{"compound": "In4AlN2As3", "space_group": "Cm", "system": "Si substituting for In (next to 4 As), 1 in 12", "method": "r2SCAN", "DOS within ~0.4 eV of E_F [states/eV per atom]": 0.095}
{"compound": "Ga3Al5Sb8", "space_group": "R3m", "method": "LDA", "calculated maximum bandgap in the neighbourhood of the Fermi energy [eV]": 0.388, "calculated energy gap between occupied and unoccupied states [eV]": 0.388}
{"compound": "2H-AgAlO2", "system": "(10-10) surface plane, 10.0 Å thick layer", "method": "r2SCAN", "IP [eV]": 5.37}
{"compound": "TaW5Mo2", "space_group": "Pbam, orthorhombic", "system": "neutral W-on-Ta antisite, 32 atoms/cell", "method": "r2SCAN", "average nearest-neighbor outward relaxation at the defect site [Å]": -0.016, "largest atomic shift in the host crystal [Å]": 0.019}
{"compound": "CoCuAl3", "space_group": "R3m, rhombohedral", "system": "(11-20) surface plane, 5.5 Å thick layer", "method": "PBEsol", "work function [eV]": 4.24}
{"compound": "NbRu5Si4", "space_group": "P4/mmm, tetragonal", "system": "(101) surface plane, 8.6 Å thick layer", "method": "r2SCAN", "remark": "doubtful", "DOS within ~0.2 eV of E_F [states/eV per atom]": 0.465}
{"compound": "Ir3Zn7", "space_group": "C2/m", "method": "PBEsol", "mean atomic volume [Å³/atom]": 13.5}
{"compound": "Hf3Zr4CN6", "space_group": "P1, triclinic", "system": "B substituting for N (site 1 of 6), 1-in-12 replacement", "method": "PBEsol", "DOS within ~0.4 eV of E_F [states/eV per atom]": 0.281}